{"formula": "monoclinic Ca2LaO6Ru (10-1) surface", "sg": "Pc", "case": "outermost layer O, subsurface O, O and Ca and, on the other side, outermost layer O, subsurface O, O and CaLaRu", "xc": "DFT (r2SCAN)", "surface energy γ̄ (mean of top and bottom surfaces) [J/m2]": 1.26, "mean tensile surface stress averaged over in-plane directions [N/m]": 0.7}
{"formula": "tetragonal HfO4Si", "sg": "I41/amd", "case": "Cl interstitial migration, zircon-type, +1 charge state", "xc": "DFT (r2SCAN)", "remark": "The lowest form's or the saddle's largest moves, in the smaller cell and then in HSE06, add up to over 0.8 Å, so HSE06's value is less sure", "migration energy barrier along the [0 0 1] direction [eV]": 0.27, "upper bound on the 3D migration barrier [eV]": 0.72}
{"formula": "monoclinic Al4MgO7 (100) surface", "sg": "C2/c", "case": "outermost layer O, subsurface Al", "xc": "DFT (r2SCAN)", "surface energy σ [J/m2]": 0.91}
{"formula": "orthorhombic F2NP", "sg": "Cmc21", "case": "v_N defect", "xc": "r2SCAN+rVV10 with HSE06 band edges", "E(+1/0) - E_VBM [eV]": 3.21, "E_CBM - E(+1/0) [eV]": 4.45, "E(0/-1) - E_VBM [eV]": 3.88, "E_CBM - E(0/-1) [eV]": 3.78}
{"formula": "monoclinic CaF8In2", "sg": "C2/m", "case": "H_i defect, at the allowed chemical potentials that minimize its formation energy", "xc": "r2SCAN with HSE06 band edges", "defect formation energy with EF halfway between the VBM and CBM [eV]": -0.46}
{"formula": "monoclinic O6Pd2Sn", "sg": "C2/m", "xc": "r2SCAN+rVV10", "E_exf per unit area [meV/Å²]": 26.2, "E_exf [meV per atom]": 73, "exfoliation energy from a more stable stacking [meV/Å²]": 27.2}
{"formula": "monoclinic CaO6V2", "sg": "C2/m", "case": "H_i defect", "xc": "r2SCAN with HSE06 band edges", "zero-phonon energy for hole capture at a centre of charge 0 [eV]": 2.98, "reorganisation energy λ for hole capture by a centre of charge 0 [eV]": 0.73, "⟨ħω⟩ (h⁺ capture, initial q = 0) [meV]": 123, "Huang–Rhys factor (lower bound) for hole capture in the 0 charge state": 5.9, "classical barrier for nonradiative hole capture in charge state 0 [eV]": 1.75, "vertical emission energy for radiative hole capture by the 0 state [eV]": 2.25}
{"formula": "Cd0.125Zn0.875GeAs2", "sg": "I-42d", "case": "random alloy", "xc": "r2SCAN+rVV10", "enthalpy of mixing [meV per atom]": 4.2, "alloy interaction parameter [eV per shared site]": 0.153, "density [g cm⁻³]": 5.40, "volume expansion relative to Vegard's rule [%]": 0.0}
{"formula": "monoclinic O5PdSe2 (110) surface", "sg": "C2/c", "case": "outermost layer SeO, subsurface 2 O", "xc": "r2SCAN+rVV10", "directionally averaged tensile surface stress [N/m]": 0.3}
{"formula": "baddeleyite-type HfO2", "case": "(Ca_Hf–Ca_Hf) defect complex", "xc": "hybrid DFT (HSE06)", "remark": "the host may rearrange around Ca_Hf–Ca_Hf(-2)", "metastable E(-2/-3) - E_VBM [eV]": 2.46, "metastable E_CBM - E(-2/-3) [eV]": 3.22}
{"formula": "LaRh2Bi2", "sg": "P21/m", "case": "(100) surface, ending in Bi over RhBi", "xc": "DFT (r2SCAN)", "surface energy σ [J/m2]": 0.65}
{"formula": "cubic BaF2", "sg": "Fm-3m", "case": "Cu_i defect", "xc": "r2SCAN with HSE06 band edges", "zero-phonon line energy E_ZPL for capture of an electron by the defect with charge +2 [eV]": 5.73, "reorganization energy for electron capture by the q = +2 defect [eV]": 2.07, "mean energy of the phonons coupled to electron capture by a center of charge +2 [meV]": 47, "lower bound to the Huang-Rhys S factor for electron capture at a centre in charge state +2": 43.7, "classical barrier for nonradiative electron capture in the +2 charge state [eV]": 1.62, "emission peak energy for radiative electron capture in charge state +2 [eV]": 3.66}